Calculations on α-titanium nitride bromide (Pmmn) with the Bethe-Salpeter equation for an X-ray absorption spectrum (on r2SCAN's bands) yield a Bethe–Salpeter N 1s photoabsorption cross section at the lowest-energy peak of 2.82 Mb. Calculations on nitrogen oxychloride (NOCl) (P2_1/m) with the Bethe-Salpeter equation for an X-ray absorption spectrum (on r2SCAN's bands) yield a Bethe–Salpeter N 1s photoabsorption cross section at the lowest-energy peak of 15.24 Mb. Calculations on orthorhombic zinc silicon nitride with the Bethe-Salpeter equation for an X-ray absorption spectrum (on r2SCAN's bands) (remark: at one of N's 2 sites) yield a Bethe–Salpeter N 1s photoabsorption cross section at the lowest-energy peak of 2.38 Mb. With the Bethe-Salpeter equation for an X-ray absorption spectrum (on r2SCAN's bands), we obtain for Ga2GeN4Zn (I-42m) a Bethe–Salpeter N 1s photoabsorption cross section at the lowest-energy peak of 3.18 Mb. Calculations on potassium amidozincate (K2Zn(NH2)4) (P-1) with the Bethe-Salpeter equation for an X-ray absorption spectrum (on r2SCAN's bands) (remark: at one of N's 4 sites) yield a Bethe–Salpeter N 1s photoabsorption cross section at the lowest-energy peak of 1.14 Mb. Calculations on CaHfN2 (R-3m) with the Bethe-Salpeter equation for an X-ray absorption spectrum (on r2SCAN's bands) yield a Bethe–Salpeter N 1s photoabsorption cross section at the lowest-energy peak of 1.39 Mb. With the Bethe-Salpeter equation for an X-ray absorption spectrum (on r2SCAN's bands), we obtain for Al2(CN2)3 (R-3c) a Bethe–Salpeter N 1s photoabsorption cross section at the lowest-energy peak of 2.42 Mb. Calculations on mercurous nitrite (HgNO2) (P2_1/c) with the Bethe-Salpeter equation for an X-ray absorption spectrum (on r2SCAN's bands) yield a Bethe–Salpeter N 1s photoabsorption cross section at the lowest-energy peak of 7.30 Mb.